Calculations on Y₃Cu₂Zn₄ (C2/m, #12) with r²SCAN yield a permittivity at 633 nm (ε1) of -11 and a permittivity at 633 nm (ε2) of 8.6. Calculations on Ba₃Ca₂Sb₄ (C2/m, #12) with r²SCAN+rVV10 yield a permittivity at 633 nm (ε1) of 15 and a permittivity at 633 nm (ε2) of 5.2. With r²SCAN, we obtain for Pd₁₄AgSn (P4/mmm, #123) a permittivity at 633 nm (ε1) of -13 and a permittivity at 633 nm (ε2) of 18. Calculations on Y₂Pd₃Pt₃ (Pmmm, #47) with r²SCAN yield a permittivity at 633 nm (ε1) of 18 and a permittivity at 633 nm (ε2) of 21. Calculations on BaRh2Si2 (Fddd) with r²SCAN yield a permittivity at 633 nm (ε1) of 0.10 and a permittivity at 633 nm (ε2) of 9.6. Calculations on Zr₂MoGa (P4/mmm, #123) with r²SCAN yield a permittivity at 633 nm (ε1) of 11 and a permittivity at 633 nm (ε2) of 21. With r²SCAN, we obtain for La₂Pd₄AgAl₃ (P4̄m2, #115) a permittivity at 633 nm (ε1) of -7.5 and a permittivity at 633 nm (ε2) of 12. With r²SCAN+rVV10, we obtain for TiTaSe₄ (P2/m, #10) a permittivity at 633 nm (ε1) of -0.16 and a permittivity at 633 nm (ε2) of 6.0. Calculations on CaRu₂Sn₂B (P4/mmm, #123) with r²SCAN yield a permittivity at 633 nm (ε1) of 5.8 and a permittivity at 633 nm (ε2) of 14. With r²SCAN, we obtain for Cu₃Au₄Al₂ (C2/m, #12) a permittivity at 633 nm (ε1) of -11 and a permittivity at 633 nm (ε2) of 8.5. With r²SCAN, we obtain for SrCa₂LaCu (P4/mmm, #123) a permittivity at 633 nm (ε1) of -7.8 and a permittivity at 633 nm (ε2) of 9.6. Calculations on Sc₃ZrP₃ (P2₁3, #198) with r²SCAN yield a permittivity at 633 nm (ε1) of -1.1 and a permittivity at 633 nm (ε2) of 13. Calculations on Rb₂LiNiCl₆ (P3̄m1, #164) with r²SCAN+U+rVV10 yield a permittivity at 633 nm (ε1) of 2.5 and a permittivity at 633 nm (ε2) of 0.36. Calculations on ScPtAu₂ (P4mm, #99) with r²SCAN yield a permittivity at 633 nm (ε1) of 14 and a permittivity at 633 nm (ε2) of 15. With r²SCAN, we obtain for YMgIr₂Ga₂ (P3̄m1, #164) a permittivity at 633 nm (ε1) of -4.5 and a permittivity at 633 nm (ε2) of 20. Calculations on La₂IrCu₃ (Fmmm, #69) with r²SCAN yield a permittivity at 633 nm (ε1) of -0.45 and a permittivity at 633 nm (ε2) of 20.